First-principles data

- Rh Σ5 (001) twist GB (fcc) with Zn, one solute atom per 0.72 nm²: RPBE (remark: only its sign in r2SCAN was checked against measurements) change in Griffith work of interfacial separation per solute atom (Rice-Wang, negative if embrittling), solute at the energetically preferred site on either fracture surface -0.37 eV
- Cu substituting for Co at the coincidence interface of Si-terminated CoSi2(111) with Ti(0001), one solute atom per 0.86 nm², matched at 7:12 surface cells, rotated by 10.9°, Ti strained by -2.2% and -2.2%: PBEsol (remark: the same calculation in r2SCAN missed its lab check; an idealized interface, with no sites tried inside the Ti; the partner has distorted; the fracture surfaces are metastable; the interface was relaxed in a higher electronic state; the conductor would break within itself first) Rice-Wang ΔW$_{sep}$ per solute, solute retained on the cleaved Ti surface (< 0 embrittling) 0.85 eV
- H segregated to the coincidence interface between Ir(111) and Ti(0001), one solute atom per 1.02 nm², matched at 16:13 surface cells, rotated by 13.9°, Ti strained by 2.7% and 2.7%: PBEsol (remark: the same calculation in r2SCAN missed its lab check; an idealized interface, with no sites tried inside the Ti; the interface's composition is only metastable; a lower structure may exist; the conductor would break within itself first) Rice-Wang ΔW$_{sep}$ per solute, solute retained on the cleaved Ir surface (< 0 embrittling) 0.29 eV
- W at the Mo(110)/TiN(111) coincidence interface with N-terminated TiN, one solute atom per 0.98 nm², matched at 14:13 surface cells, rotated by 0.8°, TiN strained by 0.2% and -2.7%: RPBE (remark: the same calculation in r2SCAN missed its lab check; an idealized interface, with no sites tried inside the TiN; the fracture surfaces are metastable) Rice-Wang ΔW$_{sep}$ per solute, solute retained on the cleaved Mo surface (< 0 embrittling) 0.00 eV
- Cu at the coincidence interface of Ru(0001) with N-terminated WC-type TaN(0001), one solute atom per 1.01 nm², matched at 16:13 surface cells, rotated by 13.9°, TaN strained by 2.2% and 2.2%: RPBE (remark: the same calculation in r2SCAN missed its lab check; an idealized interface, with no sites tried inside the TaN; the fracture surfaces are metastable) Δ(2γ_int) per solute atom in the Rice-Wang model, solute on the TaN fracture surface (negative = embrittling) 0.51 eV
- Re impurity at the bcc-Mo Σ19(116)[1$\bar{1}$0] STGB, one solute atom per 0.61 nm²: PBEsol (remark: only its sign in r2SCAN was checked against measurements) Rice-Wang strengthening energy per solute atom (positive = strengthening, negative = embrittling), solute left at its as-cleaved site 0.61 eV
- Hf segregated to the coincidence interface between Cu(111) and Ru(0001), one solute atom per 0.72 nm², matched at 13:12 surface cells, rotated by 16.1°, Ru strained by -2.7% and -2.7%: RPBE (remark: the same calculation in r2SCAN missed its lab check; an idealized interface, with no sites tried inside the Ru; the conductor would break within itself first) Rice-Wang ΔW$_{sep}$ per solute, solute retained on the cleaved Cu surface (< 0 embrittling) 0.68 eV
- Mg segregated at the Σ3 (111)[1$\bar{1}$0] symmetric tilt grain boundary in fcc Cu, one solute atom per 0.66 nm²: RPBE (remark: only its sign in r2SCAN was checked against measurements) change in Griffith work of interfacial separation per solute atom (Rice-Wang, negative if embrittling), solute at the energetically preferred site on either fracture surface -0.36 eV
- W_Mo substitutional defect at the (112) symmetric [1$\bar{1}$0]-tilt grain boundary in C11b MoSi$_2$, one solute atom per 0.82 nm²: r2SCAN (remark: not checked against measurements) change in Griffith work of interfacial separation per solute atom (Rice-Wang, negative if embrittling), solute at the energetically preferred site on either fracture surface 0.04 eV, areal change in separation energy caused by the solute, for the most favorable site on either fracture surface 0.01 J/m2, FS segregation energy of the solute from a substitutional site in bulk MoSi$_2$, minimum-energy site on either fracture surface (negative = bound) 0.01 eV
- substitutional Sn on Ni sites at the (110) twin boundary of MnP-type NiSi, one solute atom per 0.68 nm²: PBEsol (remark: not checked against measurements; the fracture surfaces are metastable) Rice-Wang strengthening energy per solute atom (positive = strengthening, negative = embrittling), solute left at its as-cleaved site -3.72 eV
- interstitial F at the coincidence interface of tetragonal MoSi2(110) with Ti(0001), one solute atom per 0.71 nm², matched at 4:9 surface cells, rotated by 0.1°, Ti strained by 2.8% and 2.5%: PBEsol (remark: the same calculation in r2SCAN missed its lab check; an idealized interface, with no sites tried inside the Ti; the conductor would break within itself first) Δ(2γ_int) per solute atom in the Rice-Wang model, solute on the MoSi$_2$ fracture surface (negative = embrittling) -0.33 eV
- S_Si at the (131) twin boundary in C54 TiSi$_2$, one solute atom per 0.73 nm², with a the shortest axis and c the longest: PBEsol (remark: not checked against measurements) Rice-Wang strengthening energy per solute atom (positive = strengthening, negative = embrittling), solute left at its as-cleaved site -0.97 eV
- Ti at the Cu(111)/TaN(0001) coincidence interface with Ta-terminated WC-type TaN, one solute atom per 0.66 nm², matched at 4:3 surface cells, rotated by 30°, TaN strained by -0.6% and -0.6%: RPBE (remark: the same calculation in r2SCAN missed its lab check; an idealized interface, with no sites tried inside the TaN; the conductor would break within itself first) Rice-Wang ΔW$_{sep}$ per solute, solute retained on the cleaved Cu surface (< 0 embrittling) 0.31 eV
- Σ3 (112)[1$\bar{1}$0] symmetric tilt CSL boundary in CsCl-type RuAl with Al substituted by Mo, one solute atom per 0.87 nm²: RPBE (remark: not checked against measurements) Rice-Wang strengthening energy per solute atom (positive = strengthening, negative = embrittling), solute left at its as-cleaved site 0.87 eV
- Cl at the coincidence interface of Ir(111) with TiN(001), one solute atom per 1.02 nm², matched at 16:11 surface cells, rotated by 4.3°, TiN strained by 3.6% and 0.3%: r2SCAN (remark: this method missed its lab check; an idealized interface, with no sites tried inside the TiN) Rice-Wang ΔW$_{sep}$ per solute, solute retained on the cleaved Ir surface (< 0 embrittling) -3.92 eV, change in work of separation per area for cleavage that leaves the solute on iridium -0.61 J/m2
- Co at the Rh(111)/TaN(0001) coincidence interface with Ta-terminated WC-type TaN, one solute atom per 1.00 nm², matched at 16:13 surface cells, rotated by 13.9°, TaN strained by 1.5% and 1.5%: RPBE (remark: the same calculation in r2SCAN missed its lab check; an idealized interface, with no sites tried inside the TaN; the conductor would break within itself first) Δ(2γ_int) per solute atom in the Rice-Wang model, solute on the TaN fracture surface (negative = embrittling) -0.29 eV
- F impurity at the (11$\bar{2}$2) symmetric tilt boundary with [1$\bar{1}$00] tilt axis in hexagonal close-packed Ru, one solute atom per 0.95 nm²: PBEsol (remark: only its sign in r2SCAN was checked against measurements) change in Griffith work of interfacial separation per solute atom (Rice-Wang, negative if embrittling), solute at the energetically preferred site on either fracture surface -4.86 eV
- C substituting for Si at the coincidence interface of Si-terminated CoSi2(111) with N-terminated WC-type TaN(0001), one solute atom per 0.86 nm², matched at 7:12 surface cells, rotated by 10.9°, TaN strained by -2.2% and -2.2%: PBEsol (remark: the same calculation in r2SCAN missed its lab check; an idealized interface, with no sites tried inside the TaN; a lower structure may exist; the clean interface may be only metastable; the conductor would break within itself first; the fracture surfaces are metastable) Δ(2γ_int) per solute atom in the Rice-Wang model, solute on the CoSi$_2$ fracture surface (negative = embrittling) 0.23 eV
- interstitial N at the coincidence interface of Pnma NiSi(010) with Ta-terminated WC-type TaN(0001), one solute atom per 1.42 nm², matched at 5:19 surface cells, rotated by 7.4°, TaN strained by 3.5% and -3%: r2SCAN (remark: this method missed its lab check; an idealized interface, with no sites tried inside the TaN; the host has moments that may be an artifact; the conductor would break within itself first) Δ(2γ_int) per solute atom in the Rice-Wang model, solute on the TaN fracture surface (negative = embrittling) -1.95 eV, areal change in work of separation caused by the solute (negative if embrittling), solute on the TaN fracture surface -0.22 J/m2
- Cl substituting for Ni at the metastable form of the coincidence interface of Si-terminated NiSi2(111) with O-terminated α-quartz SiO2(0001), one solute atom per 0.88 nm², matched at 7:4 surface cells, rotated by 19.1°, SiO2 strained by 2.4% and 2.4%: r2SCAN (remark: this method missed its lab check; an idealized interface, with no sites tried inside the SiO2; the partner has distorted; the clean interface may be only metastable; a lower, rearranged form isn't counted; the fracture surfaces are metastable; the conductor would break within itself first; the bare oxygen-rich face may have a lower form) Δ(2γ_int) per solute atom in the Rice-Wang model, solute on the NiSi$_2$ fracture surface (negative = embrittling) -1.51 eV, areal change in work of separation caused by the solute (negative if embrittling), solute on the NiSi$_2$ fracture surface -0.28 J/m2
- silicon at the coincidence-lattice interface of rhodium (111) with the nitrogen-terminated (111) face of TiN, one solute atom per 1.00 nm², matched at 16:13 surface cells, rotated by 13.9°, TiN strained by -0.4% and -0.4%: r2SCAN (remark: this method missed its lab check; an idealized interface, with no sites tried inside the TiN; the host has moments that may be an artifact) Δ(2γ_int) per solute atom in the Rice-Wang model, solute on the TiN fracture surface (negative = embrittling) 0.02 eV, areal change in work of separation caused by the solute (negative if embrittling), solute on the TiN fracture surface 0.00 J/m2
- Zr at the coincidence interface of Cu(111) with Ti-terminated TiN(111), one solute atom per 0.66 nm², matched at 4:3 surface cells, rotated by 30°, TiN strained by -2.4% and -2.4%: PBEsol (remark: the same calculation in r2SCAN missed its lab check; an idealized interface, with no sites tried inside the TiN; the conductor would break within itself first) Δ(2γ_int) per solute atom in the Rice-Wang model, solute on the TiN fracture surface (negative = embrittling) 0.73 eV
- Sn substituting for Al at the Σ5 (310)[001] symmetric tilt grain boundary in NiAl with the CsCl structure, one solute atom per 0.78 nm²: PBEsol (remark: not checked against measurements) Rice-Wang strengthening energy per solute atom (positive = strengthening, negative = embrittling), solute left at its as-cleaved site -0.42 eV
- fluorine at the coincidence interface joining Rh(111) to a graphene bilayer, one solute atom per 0.81 nm², matched at 13:16 surface cells, rotated by 13.9°, graphene strained by -1.6% and -1.6%: r2SCAN+rVV10 (remark: the same calculation in r2SCAN missed its lab check; an idealized interface, with no sites tried inside the graphene; the host has moments that may be an artifact) Rice-Wang ΔW$_{sep}$ per solute, solute retained on the cleaved Rh surface (< 0 embrittling) -0.63 eV, change in work of separation per area for cleavage that leaves the solute on rhodium -0.12 J/m2
- θ-CuAl$_2$ with Co substituted on Al sites at the (101)[010] symmetric tilt grain boundary, one solute atom per 0.92 nm²: RPBE (remark: not checked against measurements; a lower structure of the clean boundary exists) change in Griffith work of interfacial separation per solute atom (Rice-Wang, negative if embrittling), solute at the energetically preferred site on either fracture surface 0.74 eV
- S substituting for Sc at the Σ5 (210)[001] symmetric tilt grain boundary in L12 Al3Sc, one solute atom per 1.12 nm²: RPBE (remark: not checked against measurements; a lower, rearranged form isn't counted) change in Griffith work of interfacial separation per solute atom (Rice-Wang, negative if embrittling), solute at the energetically preferred site on either fracture surface -1.27 eV
- C interstitial solute at the Sigma 3 (112) symmetric tilt grain boundary with [1$\bar{1}$0] tilt axis in CsCl-type RhAl, one solute atom per 0.87 nm²: PBEsol (remark: not checked against measurements) Rice-Wang strengthening energy per solute atom (positive = strengthening, negative = embrittling), solute left at its as-cleaved site 0.06 eV
- Ag at the coincidence-site-lattice interface Cu(111)/bcc Ta(110), one solute atom per 0.78 nm², matched at 14:10 surface cells, rotated by 10.2°, Ta strained by 3.1% and -2.7%: RPBE (remark: the same calculation in r2SCAN missed its lab check; an idealized interface, with no sites tried inside the Ta; the conductor would break within itself first) Rice-Wang ΔW$_{sep}$ per solute, solute retained on the cleaved Ta surface (< 0 embrittling) -0.80 eV
- Ni at the Cu(111)‖3C-SiC(111) coincidence interface, SiC being Si-terminated, one solute atom per 0.72 nm², matched at 13:9 surface cells, rotated by 13.9°, SiC strained by -1.4% and -1.4%: PBEsol (remark: the same calculation in r2SCAN missed its lab check; an idealized interface, with no sites tried inside the SiC; the conductor would break within itself first) Rice-Wang ΔW$_{sep}$ per solute, solute retained on the cleaved Cu surface (< 0 embrittling) 0.22 eV
- S_Ni substitutional defect at the Σ11 (113) symmetric [1$\bar{1}$0]-tilt grain boundary in fluorite NiSi$_2$, one solute atom per 0.72 nm²: RPBE (remark: not checked against measurements) change in Griffith work of interfacial separation per solute atom (Rice-Wang, negative if embrittling), solute at the energetically preferred site on either fracture surface -1.86 eV